When an F atom (bonded to Mo; F-Mo 1.83 Å) of intact adsorbed MoF6 on fluorinated monoclinic HfO2(001), with 7.6 bridging F per nm² (coverage 0.95 per nm²) is calculated with PBEsol ΔSCF on r²SCAN+rVV10 geometries (remark: its lab check passed, but had no case like this; one of several forms of this termination; the surface is metastable, as it has a lower form; partly dissociated, with a bond stretched by over 18%; at best metastable, as a reacted form is lower; less sure, as electrons probably drifted into a level that the hole pulls down), the F 1s BE (vs. E_vac of the adsorbate-free surface, one-point calibration to experiment) is 691.01 eV.